DFT results

## aqueous [Al(C2H3O2)3(H2O)3], octahedral, singlet, ligand bound by 3 carboxyl O; ligand, in any protonation state: acetate
B3LYP-D4/C-PCM with no outer waters results
O-H bond length of the most positive H: 0.971 Å
zero-point energy: 605.1 kJ/mol
coordination number of Al: 6

## 3R-molybdenum disulphide, Na_Mo, atoms exchanged with reservoirs of the pure elements
r²SCAN+rVV10 with HSE06 band edges results
remark: not checked against measurements
formation energy with Fermi level in mid gap: 5.14 eV
most stable charge with Fermi level in mid gap: -1 e

## indium arsenide (space group F-43m), As-site Si at the (111) ISF, charge state -1
HSE06 on r²SCAN geometries (VASP) results
remark: not checked against measurements; uncertain by about 0.005 eV from the potential step across the fault
segregation energy (on the site nearest the fault plane, negative if bound, from the side of the polar fault on which the guest's energy is lower): 0.029 eV
segregation energy (on the lowest site near the fault, negative if bound, from the side of the polar fault on which the guest's energy is lower): 0.006 eV

## a free-standing (001) film of 6 cation layers cut from polar orthorhombic (Pca21) ZrO2, polar axis c, 1×2 cell, with 3 × (OH⁻ added on the positive face and H⁺ added on the negative face) per 53 Å² cell
r²SCAN+rVV10 results
remark: not checked against measurements
energy of the crystal that it was cut from relative to the bulk monoclinic (P21/c) phase: 34.8 meV per cation

## electron-impact fragmentation of CoF(CO)3 gas into the anion CoF(CO)2⁻ and the cation CO⁺
ωB97M-V//ωB97X-D3(BJ) results
remark: not checked against measurements; a ground state's spin is unsure; spin-contaminated
thermochemical threshold energy at 0 K: 13.60 eV

## YZn5 (space group P6/mmm), r2SCAN structure
LAK + Boltzmann transport with a constant relaxation time results
remark: the same calculation in r2SCAN missed its lab check on Hall coefficients for a constant mean free path
ordinary weak-field Hall coefficient at 295 K (negative if electron-like) (field along a): 2.00 ×10⁻¹⁰ m³/C
ordinary weak-field Hall coefficient at 295 K (negative if electron-like) (field along c): 3.22 ×10⁻¹⁰ m³/C
ordinary weak-field Hall coefficient at 295 K (negative if electron-like) (averaged over directions): 2.40 ×10⁻¹⁰ m³/C

## HZO (space group Cmmm), As_Zr
r2SCAN meta-GGA results
Bader charge of the As atom (defect charge +1): 2.80 e
Bader charge of the As atom (defect charge -1): 1.82 e

## amorphous multicomponent oxide with In, Ga and Zn cations in a mole ratio of 4:2:3, O atom (bonded to 1 In and 2 Zn; 2.22 Å from the defect) at an O vacancy (charge +2; the missing O was bonded to 2 In and 2 Ga; nearest metals Ga at 2.3 Å, In at 2.3 Å, Ga at 2.6 Å, In at 2.6 Å and In at 3.4 Å)
HSE06 on r²SCAN geometries results
remark: such values missed their lab check; a learned potential made the glass; the sign means little, as η is near 1
quadrupole coupling C_Q of ¹⁷O: -4.58 MHz

## Ru(0001), with a quarter layer of O in hcp hollows (2×2), surface Ru atom (bonded to O and 9 Ru, and to Ga of the adsorbate; 1.1 Å below the adsorbate-free surface's top heavy atom; one of 3 alike) beside reacted GaEt3 (split into C4H10Ga (on Ru) and C2H5 (on Ru)), coverage 0.99 per nm²
r²SCAN+rVV10 results
remark: other products may be lower
bond length Ru-O: 2.02 Å
shortest bond length Ru-Ru: 2.55 Å
longest bond length Ru-Ru: 2.86 Å
bond length Ru-Ga (to the adsorbate): 2.72 Å

## dissociative electron attachment to gas-phase IrClBr yielding Br⁻ and IrCl
ωB97M-V//ωB97X-D3(BJ) results
remark: not checked against measurements
thermochemical threshold energy at 0 K: 0.08 eV

## aqueous hydrolysis of the silicon–nitrogen bond by H2O in silicon nitride modeled as the Si(NH2)(OH)2-NH2 cluster, pure water, 3 explicit water molecules added, via the associative pathway
r²SCAN-D4/SMD//B3LYP-D4 results
remark: this method missed its lab check; in ωB97M-V/SMD it lies below a neighboring minimum, so is no barrier from that side
Gibbs energy of the third transition state relative to the separated reactants (2 H transfers, 25 °C): 27.7 kJ/mol

## amorphous multicomponent oxide with In, Ga and Zn cations in a mole ratio of 2:2:1, 28 Ga atoms, melt-quench model no. 4, without defects
r2SCAN meta-GGA results
remark: not checked against measurements; a learned potential made the glass
standard deviation over atoms of the initial-state Ga 1s shift: 0.21 eV
lowest initial-state Ga 1s binding-energy shift (relative to their mean): -0.43 eV
highest initial-state Ga 1s binding-energy shift (relative to their mean): 0.43 eV

## bare W(110), intact adsorbed HfBr4, coverage 0.88 per nm²
r²SCAN on r²SCAN+rVV10 geometries results
remark: at best metastable, as a reacted form is lower
work function with the adsorbate: 4.42 eV

## elementary step CH2CHCCHCHCHC* + O* → CHCHCCHCHCHC* + OH* on Rh(111)
RPBE//rev-vdW-DF2 results
activation barrier from the separately adsorbed reactants: 1.44 eV

## bare TiSi2 (C54) (001), (dimethylamino)trimethylsilane adsorbed, cell footprint 1.57 nm²
transition-state theory on optB88-vdW//r²SCAN+rVV10 results
remark: not checked against measurements; includes a rearrangement of the surface; the slab has a lower form
Arrhenius activation energy of molecular desorption (250 °C): 1.13 eV
log10 of the rate constant of molecular desorption in s⁻¹ (150 °C): 5.7
log10 of the rate constant of molecular desorption in s⁻¹ (250 °C): 8.3
log10 of the rate constant of molecular desorption in s⁻¹ (350 °C): 10.1
log10 of the rate constant of molecular desorption in s⁻¹ (450 °C): 11.3

## Co(0001) surface reaction step CoCl2(s) + BH2(s) → CoCl(s) + BH2Cl(s), with (s) denoting an adsorbed surface species
rev-vdW-DF2 results
remark: the saddle is only one stage's, and another may be higher; DFT didn't follow the whole path
Co-Cl distance in the transition state (breaking bond): 3.00 Å
Cl-B distance in the transition state (forming bond): 1.87 Å
magnitude of the transition state's imaginary frequency (rigid slab): 34 cm-1
net Bader charge on the adsorbate in the transition state: -0.63 e
zero-point correction to the forward barrier: 0.03 eV